Ir6Ge in No. 194 by r2SCAN => cell volume per atom 14.3 Å^3/atom
Mg5B2 in No. 47 by r2SCAN => cell volume per atom 16.7 Å^3/atom